InAlGa₂P₄ in Pmm2 by PET-MAD-S 1.6+D3(BJ) (machine-learned potential) → energy of mixing from InGa3P4 and InAl3P4 in the Pmm2 structure 1.632 meV/atom